Calculated properties

Y replacing Ca (Y_Ca) in rhombohedral CaNiO3 (R-3c) (substituted fraction x = 1/8) was studied in HSE, where its calculated widest gap near the Fermi level equals 0.382 eV and its calculated gap between filled and empty levels equals 0.000 eV.
N replacing C (N_C) (next to 4 Si) in orthorhombic TiSi4C5 (Imm2) (substituted fraction x = 1/25) was studied in HSE, where its calculated widest gap near the Fermi level equals 2.014 eV and its calculated gap between filled and empty levels equals 0.000 eV.